formula, space group, case, method, result
ordered Mg0.5Zn0.5O, P3m1, -2% isotropic strain within the (0001) plane, PET-OMat-S (machine-learned potential), strain energy 6.328 meV atom⁻¹; average in-plane stress (σxx + σyy)/2 (tensile > 0) -4.310 GPa
InGaN2, I-42d, -, DFT-r2SCAN, cell length a 4.777 Å; c-axis lattice parameter 9.380 Å; crystal density 6.596 g/cm³; average nearest-neighbor distance 2.011 Å
Al3AsSb2, P3m1, "-2.4% equibiaxial strain in (0001), other strain components zero", Hartree-Fock, calculated Eg^dir 6.569 eV
BeAg2SiTe4, I-4, -, PET-OMat-S (machine-learned potential), formation energy from the elements -0.17 eV per atom
RhPtNi2Cu4, Fmm2, -, PBEsol+DMFT, highest long-lived on-site d-electron moment in the paramagnetic (PM) phase 0.312 μB; highest instantaneous on-site magnetic moment of the d electrons 1.189 μB; QP mass enhancement 1.590
ordered Rb0.5Cs0.5IS3, Pm, -, DFT-PBEsol, minimum optical phonon frequency ω_min at the Γ point (imaginary modes negative) 30.99 cm^-1
BaNiBiO6, P312, -, DFT-HSE06, mean atomic volume 15.2 Å^3/atom
TlCd2BO3BrCl, R3, -, Hartree-Fock, mean atomic volume 28.5 Å^3/atom